We ran r²SCAN on Na3Sb (space group Pmm2) (at 1 GPa) and found that its unit cell dimension a is 3.386 Å, its cell parameter along the b axis is 5.352 Å, its c lattice constant is 5.944 Å, its crystallographic density Dx is 2.940 g cm⁻³, its mean nearest-neighbour (NN) spacing is 3.220 Å and its distance from antimony to the closest atom in its first coordination shell is 3.183 Å. In the lab, Na3Sb (hexagonal, P63/mmc) at ambient pressure shows a density of 2.68 g/cm³ (calculated from X-ray cell).
We ran r²SCAN on P₂TaV (space group C2) and found that its unit cell dimension a is 4.606 Å, its cell parameter along the b axis is 11.07 Å, its c lattice constant is 7.235 Å, its crystallographic density Dx is 8.354 g cm⁻³, its mean nearest-neighbour (NN) spacing is 2.425 Å and its angle between the a and c axes of the conventional cell is 108.1 °.
We ran r2SCAN+D3(BJ) on Br₂F₂Sn (space group Cmmm) (+1.2% equibiaxial strain in (010)) and found that its unit cell dimension a is 4.228 Å, its cell parameter along the b axis is 15.77 Å, its c lattice constant is 4.225 Å, its crystallographic density Dx is 3.732 g cm⁻³, its mean nearest-neighbour (NN) spacing is 2.243 Å and its distance from tin to the closest atom in its first coordination shell is 2.112 Å.
We ran PBEsol on BaO₆PbSn₂ (space group P4/mmm) (under an applied pressure of 10 GPa) and found that its unit cell dimension a is 4.031 Å, its c lattice constant is 8.053 Å, its crystallographic density Dx is 8.604 g cm⁻³, its mean nearest-neighbour (NN) spacing is 2.176 Å, its distance from lead to the closest atom in its first coordination shell is 2.832 Å and its maximum distance from Pb to its first-shell neighbors is 2.850 Å.